compound, symmetry, case, method, remark, result
monoclinic hafnium(IV) oxide, P2_1/c, nearest-neighbor Sr_Hf–In_Hf pair, DFT-HSE06, the host may rearrange around In_Hf–Sr_Hf(0), magnetic moment (q = 0) 1 Bohr magnetons
cubic Ga4AsP3, P-43m, "Si_Ga, optimal growth conditions for forming the defect", r2SCAN with HSE06 band edges, -, "defect formation energy ΔHD,q (q = +1, EF = EV) -0.68 eV; defect formation energy ΔHD,q (q = 0, EF = EV) 1.23 eV; defect formation energy ΔHD,q (q = -1, EF = EV) 3.56 eV"